First-principles data

At the DFT-PBEsol level, w-BN (P63mc) (+3% uniaxial strain along [11-20]) shows a lowest zone-centre optic mode frequency (negative when imaginary) of 464.1 cm^-1 and an average electronic part of the relative permittivity of 4.667. When unstrained BN (zincblende, F-43m) is measured, the electronic permittivity is 4.5. According to SevenNet-l3i5 (machine-learned potential), intermetallic Li2PtGa (F-43m) has a lowest zone-centre optic mode frequency (negative when imaginary) of 123.7 cm^-1. According to GFN1-xTB (tight binding), Si2GeSn (P3m1) has a lowest zone-centre optic mode frequency (negative when imaginary) of 34.33 cm^-1. According to DFT-PBEsol, MgC2 (C2/c) has a lowest zone-centre optic mode frequency (negative when imaginary) of 106.8 cm^-1.